DFT results

According to optB88-vdW//rev-vdW-DF2, Si<sub>3</sub>H<sub>8</sub>* dissociation into SiH<sub>3</sub>SiHSiH<sub>3</sub>* and H* on Si-terminated Mo<sub>3</sub>Si(110) with 14.8 preadsorbed F atoms per nm² (1.35 nm² of surface per periodic cell) (remark: the same calculation in rev-vdW-DF2 missed its lab check on clean surfaces' barriers; the surface itself rearranges; the layer rearranges into a lower form than its reference; it may split as it lands; counts from the reactant's rearranged layer; may include a further rebuilding of the surface) has an intrinsic activation energy of the surface step, from the adsorbed reactant of 1.32 eV.

According to r2SCAN, interstitial vanadium diffusion in TiSi<sub>2</sub> (#70) (lattice constants ordered as a < b < c) has a QTAIM charge of V in the ground-state configuration of 0.49 e, a local magnetic moment on V in the most stable configuration of 0 μ_B, a defect relaxation volume in the ground state of 18.9 Å3, a nearest vanadium-silicon separation in the lowest-energy state of 2.30 Å and a nearest vanadium-titanium separation in the lowest-energy state of 2.46 Å.

According to HSE06, a Ga dangling bond (backed by two As and one O) with Si in place of the Ga near the interface of Al2O3 on Ga-terminated GaAs(001) (0.7 Å from interface 1 into the GaAs, whose upper (001) face is cation-terminated and abuts Al<sub>2</sub>O<sub>3</sub>) (remark: one site in one model; the defect moves or rebonds away from this site) has a M<sub>tot</sub> (spin) for charge state +2 of 0.00 μ_B, a length of the shortest bond formed by the Si atom, with O, charge state +2 of 1.585 Å and a q<sub>IAO</sub>(Si), charge state +2 of 0.96 e.

At the PBEsol level, a 2-atom Nb cluster on monolayer WS2 (lowest form found, unreacted with the surface) (remark: the same calculation in r2SCAN+rVV10 missed its lab check) shows an energy per atom relative to the bulk metal of 3.59 eV.